Calculated properties

BaAsF (Cmcm), (001) surface, 10.7 Å film; HSE06; electronic density of states near the Fermi level (within about 0.2 eV): 0.135 states/eV per atom